DFT results

When the reaction Cl* + HfCp(NMe2)3 → NMe2* + Hf(C5H5)Cl(NMe2)2 (HfCp(NMe2)3 = (cyclopentadienyl)tris(dimethylamido)hafnium) on α-cristobalite SiO2(101) at a coverage of 4.9 Cl nm⁻² (supercell area of 1.63 nm²) is calculated with r²SCAN+rVV10, the Bader net atomic charge of the reacting Si at the saddle point is 3.27 e and the Bader net atomic charge of the reacting N at the saddle point is -1.23 e.